Q: What does DFT (PBEsol) give for a two-dimensional (2D) nanosheet of CrOBr (cell parameters taken from CrOCl)?
A: The electron affinity is 4.55 eV.

Task: estimate the WC result for a two-dimensional (2D) nanosheet of MoWTe4.
Answer: electron affinity 3.65 eV

Q: What does HSE06@PBE give for a sheet of WMoO6 (+2% uniaxial strain in its plane, at right angles to a shortest lattice vector, other dimensions held) (remark: doubtful)?
A: The electron affinity is 6.76 eV.

Task: estimate the HSE06@PBE result for a sheet of InGaSe2 (+3.2% uniaxial strain along a shortest lattice vector) (remark: doubtful).
Answer: electron affinity 4.03 eV

Task: estimate the DFT (PBEsol) result for a two-dimensional (2D) nanosheet of Sn3GeS8 (uniaxially strained by +1% along a shortest lattice vector).
Answer: electron affinity 5.53 eV

Q: What does r2SCAN meta-GGA give for a two-dimensional (2D) nanosheet of SnSb2Te4 (isotropic in-plane strain of +1.6%)?
A: The electron affinity is 4.49 eV.

Q: What does r2SCAN meta-GGA give for a two-dimensional (2D) nanosheet of MoO2 (isotropic in-plane strain of +2%)?
A: The electron affinity is 6.14 eV.

Task: estimate the PBE+D3(BJ) result for a two-dimensional (2D) nanosheet of BeSiCSe (remark: doubtful).
Answer: electron affinity 3.93 eV